| crystal | symmetry | functional | result |
|---|---|---|---|
| Tl3YbS3 | P21/m | r²SCAN+rVV10 | electron occupation of the 6s subshell per thallium atom 1.7; DOS-weighted average of E − E_VBM over occupied Tl 6s states -4.15 eV; electron occupation of the 6p subshell per thallium atom 1.0; electron occupation of the 5d subshell per ytterbium atom 2.0; electron occupation of the 4f subshell per ytterbium atom 13.3; DOS-weighted average of E − E_VBM over occupied Yb 4f states -1.59 eV |
| F9 Rb1 Te2 | No. 2 | r²SCAN+rVV10 | electron occupation of the 2p subshell per fluorine atom 5.6; DOS-weighted average of E − E_VBM over occupied F 2p states -3.01 eV |
| F4 Np1 O2 Tl2 | No. 12 | r²SCAN+U | electron occupation of the 5f subshell per neptunium atom 3.6; DOS-weighted average of E − E_VBM over occupied Np 5f states -1.46 eV; electron occupation of the 2p subshell per oxygen atom 4.3; DOS-weighted average of E − E_VBM over occupied O 2p states -2.36 eV; electron occupation of the 2p subshell per fluorine atom 5.5; DOS-weighted average of E − E_VBM over occupied F 2p states -2.80 eV |
| As2 Cs2 In2 O7 | No. 44 | DFT (r2SCAN) | electron occupation of the 4s subshell per arsenic atom 1.2; DOS-weighted average of E − E_VBM over occupied As 4s states -6.75 eV; electron occupation of the 4p subshell per arsenic atom 1.8; DOS-weighted average of E − E_VBM over occupied As 4p states -3.38 eV; electron occupation of the 2p subshell per oxygen atom 5.0; DOS-weighted average of E − E_VBM over occupied O 2p states -2.40 eV |
| La12AlGe5 | Immm | DFT (r2SCAN) | electron occupation of the 5d subshell per lanthanum atom 2.1; barycentre of the filled part of the La 5d band referenced to the Fermi energy -1.38 eV; electron occupation of the 4f subshell per lanthanum atom 0.1; barycentre of the filled part of the La 4f band referenced to the Fermi energy -1.12 eV; electron occupation of the 3p subshell per aluminum atom 2.3; barycentre of the filled part of the Al 3p band referenced to the Fermi energy -1.05 eV |
| Cl6 Cs1 Na2 Sb1 | No. 146 | r²SCAN+rVV10 | electron occupation of the 5p subshell per cesium atom 6.0; DOS-weighted average of E − E_VBM over occupied Cs 5p states -6.63 eV; electron occupation of the 5s subshell per antimony atom 1.9; DOS-weighted average of E − E_VBM over occupied Sb 5s states -6.90 eV; electron occupation of the 5p subshell per antimony atom 1.9; electron occupation of the 3p subshell per chlorine atom 5.6 |
| O6 Ru1 Te1 Tl1 | No. 149 | DFT (r2SCAN) | electron occupation of the 5s subshell per tellurium atom 0.8; DOS-weighted average of E − E_VBM over occupied Te 5s states -9.99 eV; electron occupation of the 5p subshell per tellurium atom 1.3; DOS-weighted average of E − E_VBM over occupied Te 5p states -5.96 eV; electron occupation of the 2p subshell per oxygen atom 4.9; DOS-weighted average of E − E_VBM over occupied O 2p states -3.29 eV |
| silver indium fluoride Ag₆InF₁₂ | No. 148 | DFT (r2SCAN) | electron occupation of the 4d subshell per silver atom 9.6; DOS-weighted average of E − E_VBM over occupied Ag 4d states -1.92 eV; electron occupation of the 5s subshell per indium atom 0.4; DOS-weighted average of E − E_VBM over occupied In 5s states -6.42 eV; electron occupation of the 5p subshell per indium atom 0.5; DOS-weighted average of E − E_VBM over occupied In 5p states -4.79 eV |
| C24H24N10O2Pd | P-1 | r²SCAN+rVV10 | electron occupation of the 2p subshell per nitrogen atom 3.6; DOS-weighted average of E − E_VBM over occupied N 2p states -4.46 eV; electron occupation of the 1s subshell per hydrogen atom 0.6; DOS-weighted average of E − E_VBM over occupied H 1s states -6.97 eV |
| CaCo | R-3m | r²SCAN+rVV10 | electron occupation of the 3d subshell per cobalt atom 8.0; barycentre of the filled part of the Co 3d band referenced to the Fermi energy -2.13 eV |
| SrCa4InAl5 | P-6m2 | DFT (r2SCAN) | electron occupation of the 5s subshell per indium atom 1.6; barycentre of the filled part of the In 5s band referenced to the Fermi energy -4.98 eV; electron occupation of the 5p subshell per indium atom 3.3; barycentre of the filled part of the In 5p band referenced to the Fermi energy -0.87 eV; electron occupation of the 3p subshell per aluminum atom 2.7; barycentre of the filled part of the Al 3p band referenced to the Fermi energy -2.54 eV |
| Zr6PdGe2 | P-62m | DFT (r2SCAN) | electron occupation of the 4p subshell per germanium atom 3.1; barycentre of the filled part of the Ge 4p band referenced to the Fermi energy -2.57 eV |
| silver gold antimonide Ag₂Au₈Sb | No. 123 | DFT (r2SCAN) | electron occupation of the 5p subshell per antimony atom 3.5; barycentre of the filled part of the Sb 5p band referenced to the Fermi energy -3.79 eV |
| cerium manganese uranium oxide CeMn₂UO₈ | No. 82 | r²SCAN+U | electron occupation of the 6d subshell per uranium atom 1.6; DOS-weighted average of E − E_VBM over occupied U 6d states -4.41 eV; electron occupation of the 5f subshell per uranium atom 2.3; DOS-weighted average of E − E_VBM over occupied U 5f states -2.70 eV; electron occupation of the 2p subshell per oxygen atom 4.7; DOS-weighted average of E − E_VBM over occupied O 2p states -3.01 eV |
| Rb3Tl2AgBr6 | C2/m | r²SCAN+rVV10 | electron occupation of the 4p subshell per rubidium atom 6.0; DOS-weighted average of E − E_VBM over occupied Rb 4p states -9.68 eV; electron occupation of the 6s subshell per thallium atom 2.0; DOS-weighted average of E − E_VBM over occupied Tl 6s states -3.32 eV; electron occupation of the 6p subshell per thallium atom 0.9; electron occupation of the 4d subshell per silver atom 10 |
| Mg2CoH5 | P4/nmm | DFT (r2SCAN) | electron occupation of the 3d subshell per cobalt atom 8.2; DOS-weighted average of E − E_VBM over occupied Co 3d states -2.53 eV; electron occupation of the 1s subshell per hydrogen atom 1.4; DOS-weighted average of E − E_VBM over occupied H 1s states -5.78 eV |
| Nb3Se2S4 | P3m1 | r²SCAN+rVV10 | electron occupation of the 4d subshell per niobium atom 4.0; electron occupation of the 4p subshell per selenium atom 4.3; barycentre of the filled part of the Se 4p band referenced to the Fermi energy -2.86 eV; electron occupation of the 3p subshell per sulfur atom 4.4; barycentre of the filled part of the S 3p band referenced to the Fermi energy -3.17 eV |
| Tb-Ni-Al compound TbNiAl₄ | No. 63 | DFT (r2SCAN) | electron occupation of the 5d subshell per terbium atom 2.5; barycentre of the filled part of the Tb 5d band referenced to the Fermi energy -2.55 eV; electron occupation of the 3d subshell per nickel atom 8.9; barycentre of the filled part of the Ni 3d band referenced to the Fermi energy -2.60 eV; electron occupation of the 3p subshell per aluminum atom 2.2; barycentre of the filled part of the Al 3p band referenced to the Fermi energy -3.50 eV |
| Mg2 O4 Si1 | No. 164 | DFT (r2SCAN) | electron occupation of the 3p subshell per silicon atom 0.9; DOS-weighted average of E − E_VBM over occupied Si 3p states -3.91 eV; electron occupation of the 2p subshell per oxygen atom 5.3; DOS-weighted average of E − E_VBM over occupied O 2p states -2.27 eV |
| Mg3NbPt4 | P4/mmm | DFT (r2SCAN) | electron occupation of the 4d subshell per niobium atom 4.2; barycentre of the filled part of the Nb 4d band referenced to the Fermi energy -2.66 eV; electron occupation of the 5d subshell per platinum atom 9.2; barycentre of the filled part of the Pt 5d band referenced to the Fermi energy -3.57 eV |
| rubidium copper thorium sulfide Rb₂Cu₂ThS₄ | No. 12 | DFT (r2SCAN) | electron occupation of the 4p subshell per rubidium atom 6.0; DOS-weighted average of E − E_VBM over occupied Rb 4p states -11.65 eV; electron occupation of the 3d subshell per copper atom 9.7; DOS-weighted average of E − E_VBM over occupied Cu 3d states -1.87 eV; electron occupation of the 6d subshell per thorium atom 2.4; electron occupation of the 5f subshell per thorium atom 0.7 |
| La-Pt-Au-Al compound La₂Pt₄AuAl₃ | No. 115 | DFT (r2SCAN) | electron occupation of the 5d subshell per lanthanum atom 2.1; barycentre of the filled part of the La 5d band referenced to the Fermi energy -2.98 eV; electron occupation of the 4f subshell per lanthanum atom 0.2; barycentre of the filled part of the La 4f band referenced to the Fermi energy -2.29 eV; electron occupation of the 5d subshell per platinum atom 9.0; barycentre of the filled part of the Pt 5d band referenced to the Fermi energy -3.79 eV |
| Rb2RhF6 | P-3m1 | DFT (r2SCAN) | electron occupation of the 4p subshell per rubidium atom 6.0; DOS-weighted average of E − E_VBM over occupied Rb 4p states -8.50 eV; electron occupation of the 4d subshell per rhodium atom 6.6; DOS-weighted average of E − E_VBM over occupied Rh 4d states -3.32 eV; electron occupation of the 2p subshell per fluorine atom 5.6; DOS-weighted average of E − E_VBM over occupied F 2p states -3.50 eV |
| La6RuAu5 | Immm | DFT (r2SCAN) | electron occupation of the 5d subshell per gold atom 9.6; barycentre of the filled part of the Au 5d band referenced to the Fermi energy -4.87 eV |